DFT results

Task: estimate the RPBE at r²SCAN's lattice result for the C_{Si}–P_{Si} pair in low quartz (O2Si) (charge +1, C1 symmetry, local vibrational mode: the 3rd highest of 4, mainly a stretch of O-P) (remark: its lab check passed, but had no case like this).
Answer: harmonic wavenumber 1259 cm-1